Simulation summary

compound & space group & case & functional & remark & surface energy σ [J/m^2] \\
\hline
TlPd$_9$Mn$_2$ & P4/mmm & (001) facet & DFT-r2SCAN & - & 1.2 \\
V$_8$SnCa$_7$O$_{16}$ & C2 & (10$\bar{1}$) facet & DFT-r2SCAN & - & 1.1 \\
AlRh$_6$Ti$_5$ & Immm & (012) facet & DFT-r2SCAN & - & 2.2 \\
wurtz-stannite HgAg$_2$GeS$_4$ & - & (230) facet & DFT-r2SCAN & perhaps lowered by a distortion & 0.2 \\